| compound | functional | remark | result |
|---|---|---|---|
| β-Al0.5Ga1.5O3/β-Al0.75In0.5Ga0.75O3 heterojunction, pseudomorphic on β-Al0.5Ga1.5O3(010) | a dielectric-dependent hybrid + spin-orbit coupling | - | conduction band lineup (β-Al0.75In0.5Ga0.75O3 measured from β-Al0.5Ga1.5O3) -0.608 eV; calculated band gap Eg of β-Al0.5Ga1.5O3 5.583 eV; calculated band gap Eg of β-Al0.75In0.5Ga0.75O3 4.937 eV |
| PbSnO3/K0.5Na0.5TaO3 heterojunction, pseudomorphic on PbSn0.25Ti0.75O3(001) | a dielectric-dependent hybrid + spin-orbit coupling | this method failed a lab check: barrier for electrons | conduction band lineup (K0.5Na0.5TaO3 measured from PbSnO3) 0.092 eV |
| Si0.625Ge0.34375Sn0.03125/Si heterojunction, pseudomorphic on Si(110) | HSE06 + spin-orbit coupling | - | conduction band lineup (Si measured from Si0.625Ge0.34375Sn0.03125) -0.026 eV; valence band lineup (Si0.625Ge0.34375Sn0.03125 measured from Si) 0.494 eV; calculated band gap Eg of Si0.625Ge0.34375Sn0.03125 0.655 eV; calculated band gap Eg of Si 1.123 eV |
| In0.6875Al0.3125As0.0625Sb0.9375/In0.5625Al0.4375Sb heterojunction, pseudomorphic on InSb(001) | HSE06 + spin-orbit coupling | - | conduction band lineup (In0.5625Al0.4375Sb measured from In0.6875Al0.3125As0.0625Sb0.9375) 0.228 eV; valence band lineup (In0.6875Al0.3125As0.0625Sb0.9375 measured from In0.5625Al0.4375Sb) 0.029 eV; calculated band gap Eg of In0.6875Al0.3125As0.0625Sb0.9375 0.347 eV; calculated band gap Eg of In0.5625Al0.4375Sb 0.604 eV |